BaThSb$_{2}$(11-20) surface (space group R-3m), 9.2 Å film / r²SCAN / mean NN distance: 3.170 Å / height difference between the highest and lowest nuclei in the film: 7.122 Å / shortest interatomic distance: 3.043 Å
Bi$_{2}$CuO$_{4}$(1 0 0) surface (space group I4/mmm), 7.8 Å film / r²SCAN / mean NN distance: 2.056 Å / height difference between the highest and lowest nuclei in the film: 5.900 Å / shortest interatomic distance: 1.839 Å
MgZn2F6 (space group P-31m), (10-10) surface, 13.3 Å film / HSE06 / mean NN distance: 1.986 Å / height difference between the highest and lowest nuclei in the film: 11.94 Å / shortest interatomic distance: 1.884 Å
UNCl(1 0 0) surface (space group P4/nmm), 7.6 Å film / GGA-PBEsol / mean NN distance: 2.399 Å / height difference between the highest and lowest nuclei in the film: 5.777 Å / shortest interatomic distance: 2.108 Å
ZrSnS$_{2}$Se$_{2}$ (space group Pmn2$_{1}$), free-standing 2D crystal, 2 layers / rVV10 / mean NN distance: 2.588 Å / geometric thickness (center to center of the outermost atoms): 9.294 Å / mean spacing of neighbouring layers: 6.038 Å
orthorhombic perovskite BiInO$_{3}$(0 1 0) surface (space group Pna2$_{1}$), 8.4 Å film / HSE06 / mean NN distance: 2.089 Å / height difference between the highest and lowest nuclei in the film: 7.245 Å / shortest interatomic distance: 2.012 Å
In3Se2 (space group Fdd2), (100) surface, 6.1 Å film / GGA-PBEsol / mean NN distance: 2.717 Å / height difference between the highest and lowest nuclei in the film: 5.637 Å / shortest interatomic distance: 2.646 Å
B-Ta$_{2}$O$_{5}$(0 0 1) surface, 5.4 Å film / GGA-PBEsol / mean NN distance: 1.832 Å / height difference between the highest and lowest nuclei in the film: 5.174 Å / shortest interatomic distance: 1.743 Å
TiAl2 (space group Pmmn), (010) surface, 5.6 Å film / r²SCAN / mean NN distance: 2.746 Å / height difference between the highest and lowest nuclei in the film: 3.848 Å / shortest interatomic distance: 2.739 Å
Rb$_{2}$TeSe$_{2}$(1 1 0) surface (space group Cmc2$_{1}$), 19.0 Å film / HSE06 / mean NN distance: 2.937 Å / height difference between the highest and lowest nuclei in the film: 18.79 Å / shortest interatomic distance: 2.522 Å
MgLaYAg(1 1 0) surface (space group P4mm), 5.3 Å film / r²SCAN / mean NN distance: 3.041 Å / height difference between the highest and lowest nuclei in the film: 3.531 Å / shortest interatomic distance: 2.868 Å
YSiO(11-20) surface (space group R-3m), 9.4 Å film / r²SCAN / mean NN distance: 2.230 Å / height difference between the highest and lowest nuclei in the film: 7.676 Å / shortest interatomic distance: 2.154 Å
BaSrPtGe(11-20) surface (space group R3m), 11.0 Å film / r²SCAN / mean NN distance: 2.817 Å / height difference between the highest and lowest nuclei in the film: 9.447 Å / shortest interatomic distance: 2.460 Å
Rh3CuGa4 (space group I4/mmm), (100) surface, 8.0 Å film / GGA-PBEsol / mean NN distance: 2.546 Å / height difference between the highest and lowest nuclei in the film: 6.272 Å / shortest interatomic distance: 2.474 Å
TaRu$_{3}$, (0001) surface slab, about 9 Å thick, with Al for the outermost Ru / GGA-PBEsol / mean NN distance: 2.615 Å / geometric thickness (center to center of the outermost atoms): 6.861 Å / nearest-neighbour distance from a substitution site to the rest of the slab: 2.755 Å
YNi$_{4}$Sn$_{6}$(0 0 1) surface (space group I-42m), 13.9 Å film / r²SCAN / mean NN distance: 2.580 Å / height difference between the highest and lowest nuclei in the film: 13.57 Å / shortest interatomic distance: 2.454 Å
HfPt$_{7}$(1 0 0) surface (space group I4/mmm), 7.9 Å film / r²SCAN / mean NN distance: 2.730 Å / height difference between the highest and lowest nuclei in the film: 5.986 Å / shortest interatomic distance: 2.698 Å
Mg2Zn2S3Te (space group Cm), (010) surface, 10.0 Å film / HSE06 / mean NN distance: 2.382 Å / height difference between the highest and lowest nuclei in the film: 9.121 Å / shortest interatomic distance: 2.275 Å
SmMnSi(1 0 0) surface (space group P4/nmm), 7.8 Å film / GGA-PBEsol / mean NN distance: 2.515 Å / height difference between the highest and lowest nuclei in the film: 6.258 Å / shortest interatomic distance: 2.292 Å
Au$_{8}$CuIn$_{2}$(0 0 1) surface (space group Immm), 5.9 Å film / r²SCAN / mean NN distance: 2.769 Å / height difference between the highest and lowest nuclei in the film: 3.965 Å / shortest interatomic distance: 2.705 Å
Sr2MnO3Cl (space group P4/nmm), (100) surface, 7.7 Å film / r²SCAN / mean NN distance: 2.227 Å / height difference between the highest and lowest nuclei in the film: 6.391 Å / shortest interatomic distance: 1.791 Å
SrLaAu$_{3}$(0 0 1) surface (space group Cmcm), 6.9 Å film / r²SCAN / mean NN distance: 2.943 Å / height difference between the highest and lowest nuclei in the film: 4.695 Å / shortest interatomic distance: 2.722 Å
Mg$_{2}$MnGaN$_{4}$(1 1 0) surface (space group Pmn2$_{1}$), 8.5 Å film / HSE06 / mean NN distance: 1.844 Å / height difference between the highest and lowest nuclei in the film: 7.548 Å / shortest interatomic distance: 1.669 Å
TiVO$_{4}$(0 0 1) surface (space group C2/m), 12.3 Å film / HSE06 / mean NN distance: 1.794 Å / height difference between the highest and lowest nuclei in the film: 12.40 Å / shortest interatomic distance: 1.552 Å
VPd$_{11}$(0 1 0) surface (space group Cmmm), 17.4 Å film / r²SCAN / mean NN distance: 2.681 Å / height difference between the highest and lowest nuclei in the film: 15.53 Å / shortest interatomic distance: 2.618 Å
BaTiPt(1 0 1) surface (space group P4/nmm), 11.6 Å film / r²SCAN / mean NN distance: 2.782 Å / height difference between the highest and lowest nuclei in the film: 10.23 Å / shortest interatomic distance: 2.419 Å
Ru$_{3}$Ir(1 0 0) surface (space group Pmmn), 8.5 Å film / r²SCAN / mean NN distance: 2.597 Å / height difference between the highest and lowest nuclei in the film: 6.333 Å / shortest interatomic distance: 2.592 Å
In$_{5}$N$_{2}$PAs$_{2}$(1 0 0) surface (space group Imm2), 7.8 Å film / r²SCAN / mean NN distance: 2.302 Å / height difference between the highest and lowest nuclei in the film: 7.179 Å / shortest interatomic distance: 2.082 Å
Pd$_{5}$Zn$_{2}$Al(1 0 0) surface (space group I4/mmm), 6.0 Å film / r²SCAN / mean NN distance: 2.576 Å / height difference between the highest and lowest nuclei in the film: 4.384 Å / shortest interatomic distance: 2.517 Å
Hf3NbCN2 (space group I4mm), (100) surface, 9.0 Å film / r²SCAN / mean NN distance: 2.182 Å / height difference between the highest and lowest nuclei in the film: 6.973 Å / shortest interatomic distance: 2.106 Å
V8AlGe2 (space group C2/m), (110) surface, 7.9 Å film / GGA-PBEsol / mean NN distance: 2.416 Å / height difference between the highest and lowest nuclei in the film: 6.904 Å / shortest interatomic distance: 2.266 Å
CsTiSeS2 (space group P-1), (100) surface, 10.8 Å film / HSE06 / mean NN distance: 2.524 Å / height difference between the highest and lowest nuclei in the film: 9.032 Å / shortest interatomic distance: 2.145 Å